First-principles data

Q: What does r²SCAN give for BaSr2In (Immm)?
A: The ratio of absorption cross-section to particle volume for a small sphere suspended in water at wavelengths of 400 to 700 nm is 41 μm²/μm³ and the ratio of absorption cross-section to particle volume for a small sphere suspended in water at wavelengths of 700 to 1350 nm is 9.7 μm²/μm³.

Q: What does r²SCAN give for Mg8RhSn2 (Immm)?
A: The E_f is -0.22 eV per atom.

Q: What does r²SCAN give for La3Tl2Sn5 (Cmmm)?
A: The hyperbolic spectral bandwidth Δ(ħω) is 0.00 eV and the average interband contribution to Im(ε) in the 800–2500 nm range is 47.

Task: estimate the r²SCAN result for Sr2Pd4InAs3 (P-4m2).
Answer: Sr-4d N(EF) per eV per Sr atom 0.41, Pd-4d N(EF) per eV per Pd atom 0.42, In-5s N(EF) per eV per In atom 0.099, In-5p N(EF) per eV per In atom 0.45, As-4s N(EF) per eV per As atom 0.050 and As-4p N(EF) per eV per As atom 0.61